Calculations on the (121) surface of tetragonal MgRh4 in I4/m (MgRh4 termination above MgRh4) with DFT (r2SCAN) yield a tensile surface stress averaged over directions of 2.5 N/m.

Calculations on the (001) surface of tetragonal BaRh2Ge2 in I4/mmm (half a layer of Ba termination above Ge) with DFT (r2SCAN) yield a tensile surface stress averaged over directions of 0.7 N/m.

Calculations on the (10-10) surface of trigonal Zr6N in P-31m (2 Zr termination above Zr2N) with DFT (r2SCAN) yield a tensile surface stress averaged over directions of 2.3 N/m.

With DFT (r2SCAN), we obtain for the (103) surface of tetragonal PrMn2Si2 in I4/mmm (Mn termination above Si) a tensile surface stress averaged over directions of 0.6 N/m.

Calculations on the (001) surface of orthorhombic Ru2PdGa3 in Cmmm (half a layer of Ga termination above Ru2Pd) with DFT (r2SCAN) yield a tensile surface stress averaged over directions of 1.1 N/m.

Calculations on the (100) surface of cubic Cr3Pt in Pm-3n (half a layer of Cr termination above Cr2Pt) with DFT (r2SCAN) yield a tensile surface stress averaged over directions of -0.4 N/m.

With DFT (r2SCAN), we obtain for the (010) surface of orthorhombic TiCoB3 in Cmcm (Co termination above B) a tensile surface stress averaged over directions of 3.0 N/m.

With DFT (r2SCAN), we obtain for the (001) surface of monoclinic Hf2Ti2N3 in C2/m (Ti termination above N) a tensile surface stress averaged over directions of 2.2 N/m.

Calculations on the (31-2) surface of monoclinic Sc4GeTe4 in C2/m (Sc termination above Sc2GeTe4) with r²SCAN+rVV10 yield a tensile surface stress averaged over directions of 1.0 N/m.

Calculations on the (110) surface of orthorhombic ThAu in Cmcm (Th termination above Au) with DFT (r2SCAN) yield a tensile surface stress averaged over directions of 1.6 N/m.

With DFT (r2SCAN), we obtain for the (301) surface of tetragonal Co8Zn in I4/mmm (Co8Zn termination above Co8Zn) a tensile surface stress averaged over directions of 2.6 N/m.

With r²SCAN+U, we obtain for the (11-20) surface of trigonal BaMn2F6 in P-31m (2 F termination above F) a tensile surface stress averaged over directions of 0.1 N/m.